NiO in R-3m, +2.4% uniaxial strain along [0001], other dimensions held by GGA-PBEsol -> largest single-site spin moment (m_max) 1.278 μ_B, ΔE vs. the undeformed cell 4.181 meV/atom, σ (uniaxial, tension positive) 6.720 GPa [lab value: unstrained NiO (rhombohedral, R-3m): ordered moment = 2 μB (for Ni, neutron diffraction)]